DFT results

At the evGW@r2SCAN level, strontium magnesium sulfide (Sr5MgS6) (C2/m, #12) shows a computed band gap of 4.50 eV. According to DFT-r2SCAN, Pb2Be2P3Sb (C2, #5) (at the lattice parameters of Be2Sn2P3Sb) has a computed band gap of 0.00 eV. At the optPBE-vdW level, IrSF (P3m1, #156) shows a computed band gap of 1.22 eV. At the DFT-HSE06 level, yttrium indium copper oxide (YIn2Cu3O6) (C2/m, #12) shows a computed band gap of 2.40 eV. At the DD-r2SCANH level, Cs2K2CdP2 (R-3m) shows a computed band gap of 1.88 eV. According to HSE06+D3(BJ), PtTeS (P3m1, #156) has a computed band gap of 0.00 eV. At the DFT-PBEsol level, cadmium mercury copper sulfide (Cd2HgCu2S5) (R3m, #160) shows a computed band gap of 0.00 eV. According to HSEsol, Si (Ia-3) (+2.4% uniaxial strain along [111]) has a computed band gap of 0.00 eV. Measurements on unstrained Si (BC8, Ia-3) find a band gap of 0.03 eV (direct). According to evGW0@r2SCAN, calcite CaCO3 (biaxial ε∥ = +1.5%, (10-10) plane) has a computed band gap of 8.32 eV. According to DFT-r2SCAN, GaHg2CuSe3S (Cm, #8) (remark: doubtful: the gap is so narrow that the bands may be crossed or inverted) has a computed band gap of 0.02 eV. According to DFT-HSE06, ZnPb2O2Br2 (C2/m, #12) (at the lattice parameters of Pb2ZnO2I2) has a computed band gap of 3.39 eV. At the DD-RSH-CAM level, CaReF6 (R-3) shows a computed band gap of 8.58 eV.